Calculated properties

crystal; space group; system; theory; remark; result; experiment
Li4Sr2AsPH2; Amm2; -; WC; -; "shear modulus (Hill average) 31.49 GPa; Young's modulus (Hill average) 75.21 GPa; energy of mixing from Li2SrAsH and Li2SrPH in the Cmcm structure 1.430 meV/atom; Poisson's ratio (Hill average) 0.194; longitudinal speed of sound in a polycrystal 5.148 km/s; transverse speed of sound in a polycrystal 3.171 km/s"; -
Pt2YLa; #38; zirconium substitutional on lanthanum, site fraction 1/6; PET-OMAD-S (machine-learned potential); -; substitution energy 0.40 eV; -
Cd2SiF8; #12; -; DFT-r2SCAN; -; energy of formation -2.87 eV per atom; -
PtSeS; #10; -; r²SCAN+D3(BJ); -; volume 20.5 Å³ per atom; -
cubic perovskite URbO3; -; potassium substitutional on rubidium, site fraction 1/7; LDA+U; -; "net spin moment of the cell 7 μB; largest spin moment on one atom 0.854 μB"; -
ordered MgZr0.5Ti0.5; -; (110) surface slab, thickness ~8 Å, Ag replacing the outermost Mg atoms; DFT (LDA); -; "density of states within about 0.2 eV of the Fermi level 1.200 states/eV per atom; largest spin moment on one atom 0.000 μB"; -
YTl2InBr6; R3; Pb substituting for In, 1 in 4; DFT-HSE06; doubtful: it includes the strain energy of another functional's geometry; substitution energy 1.13 eV; -
RhNb(010) surface; #11; 13.6 Å thick; HSE03; -; computed band gap 0.00 eV; bulk RhNb (phase not stated): band gap 0 eV (a metal, no gap)
Ag2LaLiP2; #164; -; DFT-r2SCAN; -; mean electron mass 0.21 electron masses; -
Fe4Cr3VTa8; #123; -; PBEsol+DMFT; -; "largest lasting moment of a d shell in the paramagnet 0.421 μB; largest instantaneous moment of a d shell 1.870 μB; mass enhancement of the quasiparticles 1.382"; -
Sn5Mg; #189; neutral vacant tin site (next to 2 Mg and 10 Sn), 36 atoms per supercell; HSE12s; doubtful; density of states within about 0.4 eV of the Fermi level 0.451 states/eV per atom; -
ScAgGa; P-6m2; Pd substituting for Ag, 8.33% Pd; HSE12s; -; density of states within about 0.4 eV of the Fermi level 0.443 states/eV per atom; -
Y2CBr2; #166; free-standing 2D crystal, 2-layer-thick film; r²SCAN+D3(BJ)-ATM; -; electron affinity 4.68 eV; -
3R beta-CuCNS; #160; aluminum substitutional on carbon, site fraction 1/13; r²SCAN+rVV10; -; "net spin moment of the cell 1 μB; largest spin moment on one atom 0.460 μB"; -
Ge3Si2C; P3m1; (11-20) surface, 3.7 Å film; DFT-r2SCAN; -; electron affinity 4.33 eV; -
Sn4AuNi(001) surface; #14; 13.2 Å thick; MS0; doubtful; density of states within about 0.2 eV of the Fermi level 0.535 states/eV per atom; -